- cubic V2FeO4: r2SCAN+U+rVV10 net magnetization μ₀M with unconstrained spin directions 0.28 T, net magnetisation per magnetic atom with non-collinear spins allowed 0.61 μB
- MnFe2O4 [R-3]: r2SCAN+U net magnetization μ₀M with unconstrained spin directions 0.28 T, EFM − E_min (minimum over collinear and non-collinear orders) 279 meV per magnetic atom
- Fe12SrCs2O20 [Fm-3]: r2SCAN+U net magnetization μ₀M with unconstrained spin directions 0.00 T, net magnetisation per magnetic atom with non-collinear spins allowed 0.00 μB
- Pt2Fe3NaO9 [R-3c]: r2SCAN+U net magnetization μ₀M with unconstrained spin directions 0.00 T, net magnetisation per magnetic atom with non-collinear spins allowed 0.00 μB
- Sc2MnCoO6 [P31m]: r2SCAN+U net magnetization μ₀M with unconstrained spin directions 0.00 T, net magnetisation per magnetic atom with non-collinear spins allowed 0.00 μB
- NaFe3Pd2O9 [R-3c]: r2SCAN+U net magnetization μ₀M with unconstrained spin directions 0.00 T, net magnetisation per magnetic atom with non-collinear spins allowed 0.00 μB
- Mo2Ru3KO14 [R-3m]: r2SCAN+U net magnetization μ₀M with unconstrained spin directions 0.00 T, net magnetisation per magnetic atom with non-collinear spins allowed 0.00 μB
- Al2Fe3Ag3O3F12 [R32]: r2SCAN net magnetization μ₀M with unconstrained spin directions 0.00 T, net magnetisation per magnetic atom with non-collinear spins allowed 0.00 μB
- AlGaInMnO6 [P3m1]: r2SCAN net magnetization μ₀M with unconstrained spin directions 0.00 T, net magnetisation per magnetic atom with non-collinear spins allowed 0.00 μB
- Fe12NaCs3O20 [Fm-3]: r2SCAN+U net magnetization μ₀M with unconstrained spin directions 0.00 T, EFM − E_min (minimum over collinear and non-collinear orders) 295 meV per magnetic atom
- Tc3GaCu3YO12 [R-3]: r2SCAN+U net magnetization μ₀M with unconstrained spin directions 0.15 T
- ThFe12O20 [F23]: r2SCAN+U net magnetization μ₀M with unconstrained spin directions 0.00 T, net magnetisation per magnetic atom with non-collinear spins allowed 0.00 μB
- Al2Mn3MoGe2 [P-4m2]: r2SCAN net magnetization μ₀M with unconstrained spin directions 0.48 T, EFM − E_min (minimum over collinear and non-collinear orders) 64 meV per magnetic atom
- SrCuO2 [P6/mmm]: r2SCAN net magnetization μ₀M with unconstrained spin directions 0.00 T, EFM − E_min (minimum over collinear and non-collinear orders) 35 meV per magnetic atom
- Fe7Te2I10 [C2/m]: r2SCAN+U+rVV10 net magnetization μ₀M with unconstrained spin directions 0.00 T, net magnetisation per magnetic atom with non-collinear spins allowed 0.00 μB
- manganese gallium nitride [Pm-3m]: r2SCAN net magnetization μ₀M with unconstrained spin directions 0.00 T, EFM − E_min (minimum over collinear and non-collinear orders) 181 meV per magnetic atom